DFT results

| Crystal | Case | Method | Remark | ΔE_seg averaged per solute atom, reference most stable site in bulk Mo (negative = bound) [eV] |
|---|---|---|---|---|
| F at an asymmetric GB (Σ75, misorientation angle 52.2°, planes (3 -4 0)/(2 -11 10)) in Mo (bcc) | lowest arrangement found, 5.37 solute atoms per nm² | RPBE | not checked against measurements; the solute changed the boundary's structure; a lower structure may exist | -3.39 |